Compound & Symmetry & Case & Functional & Result \\
\hline
ordered Mo$_{0.5}$W$_{0.5}$Rh$_3$Al$_2$ & I4/mmm & - & PET-OMat-S (machine-learned potential) & cell volume per atom 13.9 Å^3/atom \\
Ca2HfO4 & Pbam & (100) surface, 11.4 Å film & vdW-DF-C09 & surface energy per unit area 1.79 J m-2 \\
TiHfCN & Pmm2 & - & optB88-vdW & electronic density of states near the Fermi level (within about 0.4 eV) 0.290 states/eV per atom \\
ScTiP & P4/nmm & (001) surface, 14.1 Å film & r2SCAN & electronic density of states near the Fermi level (within about 0.2 eV) 0.744 states/eV per atom \\